- AuNa2TeI6 in P1: r2SCAN+rVV10 shifted to the HSE06 gap linear absorption coefficient (direct transitions, 589 nm) 21 per μm
- Péligot's salt (KCrO3Cl), holes: HSE06+SOC (remark: The holes are so heavy that they may hop rather than move in bands, which the calculation assumes) peak thermoelectric power factor per relaxation time at room temperature 9.1 ×10¹⁰ W/(m K² s), peak thermoelectric power factor per relaxation time at 600 K 8.3 ×10¹⁰ W/(m K² s), peak thermoelectric power factor per relaxation time at 900 K 7.5 ×10¹⁰ W/(m K² s)
- Fe9CeSi4 in I4/mcm: r2SCAN+SOC magnetocrystalline anisotropy coefficient 0.52 MJ/m³, E_MCA 0.060 meV per magnetic atom, magnetic anisotropy field H_K 1.0 T, magnetic hardness parameter κ 0.64, theoretical maximum energy product 321 kJ/m³
- CaBi2Te4 in R-3m, holes: r2SCAN+SOC (remark: The undoped crystal's own electrons and holes change the coefficient by 10 μV/K or more up to 10¹⁸ per cm³ at 300 K, up to 10¹⁹ at 600 K and up to 10²⁰ at 900 K, and the second set's often at heavier doping and lower temperature too. Those values, of which some even have their sign reversed, hang on the gap, and on giving electrons and holes the same relaxation time. r2SCAN usually makes a gap too narrow. HSE06 gives these bands a gap of 0.16 eV) thermoelectric power at room temperature and a carrier density of 1e+21 cm⁻³ 21 μV K⁻¹
- InAl3N4 in Cm: r2SCAN meta-GGA largest linear electro-optic coefficient 1.72 pm/V, largest EO figure of merit n³r 19.2 pm/V, maximum n³r/ε with ε along the applied field 1.97 pm/V
- Ga3FeCa4O10 in P21/c: r2SCAN meta-GGA velocity of the slowest spin waves 0.17 km/s
- ceria (cerium(IV) oxide), W interstitial defect, in the growth environment that most promotes this defect: r2SCAN with HSE06 band edges (remark: further charges may be stable) ΔE_f(q = +5) with the Fermi energy at the VBM -9.27 eV, ΔE_f(q = +4) with the Fermi energy at the VBM -7.69 eV, ΔE_f(q = +3) with the Fermi energy at the VBM -5.68 eV, ΔE_f(q = +2) with the Fermi energy at the VBM -3.65 eV
- CrTl2Cl3F in Cmmm: r2SCAN+U+rVV10 shifted to the HSE06 gap refractive index n_a at 589 nm 2.14, refractive index n along [010] at λ = 589 nm 2.18, index of refraction along c at a wavelength of 589 nm 2.09
- CuInO5P in Pnma, at a temperature of 600 K: r2SCAN meta-GGA lattice thermal conductivity along the a axis within a single 100 nm grain 1.6 W m-1 K-1, lattice thermal conductivity κ_L of an individual 100 nm crystallite along the b axis 2.4 W m-1 K-1, intragranular κ_lat along the c axis (grain size 100 nm) 1.9 W m-1 K-1
- PtPd2Ge2 in Cmc21: r2SCAN meta-GGA electric field gradient V_zz at Pt 8.09 ×10²¹ V/m², asymmetry parameter η of the Pt EFG tensor 0.46
- diamond cubic Si in Fd-3m, Bi on Si's site next to Pt on Si's site: HSE06 hybrid DFT association energy (isolated defects minus complex) for Bi_{Si}^0 + Pt_{Si}^-1 -> (Bi_{Si}–Pt_{Si})^-1 0.70 eV
- Al5CrHf in P4/mmm: r2SCAN+SOC magnetocrystalline anisotropy coefficient -0.21 MJ/m³, E_MCA -0.15 meV per magnetic atom
- Fe6MgP4 in P-6m2: r2SCAN+SOC magnetocrystalline anisotropy coefficient 0.026 MJ/m³, E_MCA 0.0035 meV per magnetic atom
- SnGa2Sr6 in Immm: r2SCAN meta-GGA Ga–Ga nearest-neighbor distance 2.50 Å, shortest Sr–Ga bond length 3.25 Å, shortest Sr–Sn bond length 3.50 Å
- IrSb2 in P21/c, O replacing Sb, atomic position 4e: 0.16, 0.64, 0.32: HSE06 hybrid DFT transition level (-1/+1) above E_v 0.16 eV, transition level (-1/+1) below E_c 0.60 eV
- BaAl2O7B2 in R32, Ni replacing Al: r2SCAN with HSE06 band edges double acceptor level (-2/-1) below E_c 0.11 eV
- Mg2CuAu4 in I4/mmm: r2SCAN meta-GGA electric field gradient V_zz at Au 23.5 ×10²¹ V/m², asymmetry parameter η of the Au EFG tensor 0.55, unsigned quadrupole coupling constant (QCC) of Au 311 MHz, highest NQR transition frequency for Au 163 MHz
- rhombohedral LaAlO3 in R-3c, F on O's site next to Hf on Al's site: HSE06 hybrid DFT association energy (isolated defects minus complex) for F_{O}^+1 + Hf_{Al}^+1 + e⁻ -> (F_{O}–Hf_{Al})^+1 -0.43 eV
- AuAg3Te2 in Ibam, 197Au Mössbauer spectrum: r2SCAN+rVV10 quadrupole splitting (QS) at the Au site -3.35 mm/s, electric field gradient V_zz at Au -31.4 ×10²¹ V/m², asymmetry parameter η of the Au EFG tensor 0.19
- RuCo2HfB in P4/mmm: r2SCAN+SOC magnetocrystalline anisotropy coefficient 0.075 MJ/m³, E_MCA 0.014 meV per magnetic atom
- barium magnesium tantalate in P-3m1, W replacing Ta: r2SCAN with HSE06 band edges (remark: further charges may be stable) donor level (0/+1) above E_v 3.89 eV, donor level (0/+1) below E_c 0.96 eV, acceptor level (-1/0) above E_v 4.27 eV, acceptor level (-1/0) below E_c 0.59 eV, double acceptor level (-2/-1) above E_v 4.56 eV, double acceptor level (-2/-1) below E_c 0.29 eV
- Ti3Mn2RuSi3 in Amm2: r2SCAN meta-GGA energy above the convex hull 30 meV per atom, electronic density of states at the Fermi level N(E_F) 0.48 per eV per atom, γ_band 10.08 mJ/(mol K²)
- Ba3MnTi2O8 in P-3m1: r2SCAN+SOC magnetocrystalline anisotropy coefficient 0.0017 MJ/m³, E_MCA 0.0023 meV per magnetic atom
- Al2AuFe in P4/mmm: r2SCAN meta-GGA spin-wave velocity along the fastest direction 170 km/s